We ran HSE on hcp Al (uniaxially strained by -0.8% along [0001]) and found that its average electron speed at the Fermi level is 16.58 10⁵ m/s, its elastic strain energy is 0.466 meV/atom and its uniaxial normal stress (compression negative) is -0.937 GPa. When Ca3Zn (Pm-3m) is calculated with HISS (remark: doubtful), the average electron speed at the Fermi level is 4.915 10⁵ m/s. We ran r²SCAN-L on ZnW (P2_1/m, no. 11) (remark: doubtful) and found that its average electron speed at the Fermi level is 4.910 10⁵ m/s. We ran GGA-PBEsol on LaEr2Ga (P4/mmm) and found that its average electron speed at the Fermi level is 0.832 10⁵ m/s, its spin polarisation of the electronic states near the Fermi level is -74.63 % and its largest local spin magnetic moment μ_spin is 2.488 μ_B. We ran r²SCAN on InGaNBi (P3m1) (remark: doubtful) and found that its average electron speed at the Fermi level is 9.176 10⁵ m/s. When rock salt ZnTe is calculated with r²SCAN (remark: doubtful), the average electron speed at the Fermi level is 6.190 10⁵ m/s. We ran HSE on Ag3Pt (Pm-3m, no. 221) and found that its average electron speed at the Fermi level is 10.44 10⁵ m/s. When L12 Cu3Pt (under 3 GPa pressure) is calculated with SCAN (remark: doubtful), the average electron speed at the Fermi level is 5.731 10⁵ m/s. We ran LDA on Sn2YAg (P4/mmm, no. 123) (remark: doubtful) and found that its average electron speed at the Fermi level is 6.436 10⁵ m/s. When AgCd (R-3m, no. 166) is calculated with BEEF-vdW (remark: doubtful), the average electron speed at the Fermi level is 12.94 10⁵ m/s. When AuVHf2 (P4/mmm, no. 123) is calculated with mBEEF, the average electron speed at the Fermi level is 3.549 10⁵ m/s. When CoPtO2 delafossite is calculated with WC, the average electron speed at the Fermi level is 6.064 10⁵ m/s. We ran r²SCAN on Cu2ZrCa (P4/mmm, no. 123) (using the CaZrIr2 cell parameters) (remark: doubtful) and found that its average electron speed at the Fermi level is 3.404 10⁵ m/s, its unscreened plasma frequency along c is 2.557 eV and its ρ × λ parallel to the c axis is 26.81 10⁻¹⁶ Ω m². When ordered Mg0.75Cd0.25 (Pm-3m, no. 221) is calculated with optB88-vdW (remark: doubtful), the average electron speed at the Fermi level is 10.45 10⁵ m/s. When Heusler InAu2Y is calculated with PBEsol+SOC (remark: doubtful), the average electron speed at the Fermi level is 8.113 10⁵ m/s. We ran WC on CuAl (Pmmm) (on the lattice of PtAl) (remark: doubtful) and found that its average electron speed at the Fermi level is 8.739 10⁵ m/s. We ran GGA-PBEsol on NiPt (Pm-3m) (remark: doubtful) and found that its average electron speed at the Fermi level is 2.898 10⁵ m/s. We ran SG4 on RhMoV2 (Fm-3m, no. 225) (remark: doubtful) and found that its average electron speed at the Fermi level is 2.593 10⁵ m/s. We ran r²SCAN on PtGe (P4/nmm) (remark: doubtful) and found that its average electron speed at the Fermi level is 8.446 10⁵ m/s. We ran optB86b-vdW on PtSb2 (Fm-3m) (remark: doubtful) and found that its average electron speed at the Fermi level is 6.690 10⁵ m/s. When AgBaC2 (P4/mmm, no. 123) is calculated with GGA-PBEsol (remark: doubtful), the average electron speed at the Fermi level is 2.373 10⁵ m/s. We ran SG4 on alpha-IrV (uniaxial strain ∥ [100]: -1.5%, transverse dimensions constant) and found that its average electron speed at the Fermi level is 2.730 10⁵ m/s, its elastic strain energy is 4.635 meV/atom and its uniaxial normal stress (compression negative) is -7.427 GPa. We ran r²SCAN on AgLa2Sr (P4mm, no. 99) (remark: doubtful) and found that its average electron speed at the Fermi level is 2.577 10⁵ m/s. When EuAuGe (P-6m2) is calculated with r²SCAN, the average electron speed at the Fermi level is 1.659 10⁵ m/s, the spin polarisation of the electronic states near the Fermi level is 79.40 % and the largest local spin magnetic moment μ_spin is 6.449 μ_B. When RhMoHfTa (P4mm, no. 99) (using the TaNbMoRh cell parameters) is calculated with GGA-PBEsol (remark: doubtful), the average electron speed at the Fermi level is 3.199 10⁵ m/s. When Au3Pd (I4/mmm, no. 139) is calculated with r²SCAN (remark: doubtful), the average electron speed at the Fermi level is 10.27 10⁵ m/s. When AlIrMoW (Pmmm, no. 47) is calculated with HISS (remark: doubtful), the average electron speed at the Fermi level is 5.317 10⁵ m/s. We ran GGA-PBEsol on CuIrBa2 (R3m, no. 160) (under 0.5 GPa pressure) (remark: doubtful) and found that its average electron speed at the Fermi level is 2.807 10⁵ m/s. We ran HSE on Ni2RhTa (I4/mmm, no. 139) and found that its average electron speed at the Fermi level is 3.921 10⁵ m/s. We ran LDA on AlAu2Ti (Fm-3m, no. 225) and found that its average electron speed at the Fermi level is 4.282 10⁵ m/s. We ran mBEEF on ordered Cd0.5Zn0.5Rh (Fm-3m, no. 225) (remark: doubtful) and found that its average electron speed at the Fermi level is 5.982 10⁵ m/s. We ran GGA-PBEsol on SnCu2Y (Fm-3m, no. 225) (remark: doubtful) and found that its average electron speed at the Fermi level is 8.875 10⁵ m/s.